DFT results

| Compound | Symmetry | System | Functional | Remark | Result |
|---|---|---|---|---|---|
| delta′-niobium(III) nitride | - | -3% biaxial strain in the (10-10) plane, other dimensions held | DFT-PBE | - | density of states within about 0.2 eV of the Fermi level 0.189 states/eV per atom; mean Fermi velocity 5.347 10⁵ m/s |
| AlBP2 | P-3m1 | - | rVV10 | - | density of states within about 0.2 eV of the Fermi level 0.312 states/eV per atom |
| VNiAs2 | Pmn21 | -1.6% uniaxial strain along [100] | DFT-PBE | - | density of states within about 0.2 eV of the Fermi level 0.536 states/eV per atom; spin polarisation near the Fermi level -45.33 %; largest spin moment on one atom 0.957 μB |
| SnSi4C2Ge3 | Cm | +2% uniaxial strain along [001] | WC | - | density of states within about 0.2 eV of the Fermi level 0.130 states/eV per atom |
| GaSnP2 | R-3m | at 7.5 GPa | DFT-PBE | - | density of states within about 0.2 eV of the Fermi level 0.277 states/eV per atom; mean Fermi velocity 10.02 10⁵ m/s |
| MoLa2N2O2 | P-6m2 | at 10 GPa | LAK | - | density of states within about 0.2 eV of the Fermi level 0.122 states/eV per atom; largest spin moment on one atom 1.223 μB |
| FeCoPt2B4 | Pm | -0.8% biaxial strain in the (100) plane | DFT-PBE | doubtful: the average over energy may be far from the value at the Fermi level itself, and can even change the other way | density of states within about 0.2 eV of the Fermi level 0.232 states/eV per atom |
| Cr4C3N | Pm-3m | - | DFT-PBEsol | not the ground state | density of states within about 0.2 eV of the Fermi level 0.907 states/eV per atom; spin polarisation near the Fermi level 42.26 %; shear modulus (Hill average) 138.2 GPa; Young's modulus (Hill average) 357.4 GPa; elastic constant C11 603.8 GPa; elastic constant C12 128.6 GPa |
| SnTaPb2O6 | P4/mmm | at 2.5 GPa | DFT-PBE | - | density of states within about 0.2 eV of the Fermi level 0.288 states/eV per atom |
| Ge2Ga2Te5 | P-3m1 | +3% biaxial strain in the (0001) plane | rev-vdW-DF2 | doubtful | density of states within about 0.2 eV of the Fermi level 0.415 states/eV per atom; energy relative to the unstrained cell 9.864 meV/atom |
| YTe (yttrium monotelluride) | P-6m2 | - | revPBE | - | density of states within about 0.2 eV of the Fermi level 1.368 states/eV per atom; mean Fermi velocity 2.653 10⁵ m/s |
| Li2AuSn | F-43m | at 4.5 GPa | DFT-PBEsol | - | density of states within about 0.2 eV of the Fermi level 0.236 states/eV per atom; mean Fermi velocity 10.97 10⁵ m/s; Drude plasma energy (mean over directions) 6.980 eV; resistivity times mean free path, ρλ (mean over directions) 11.44 10⁻¹⁶ Ω m² |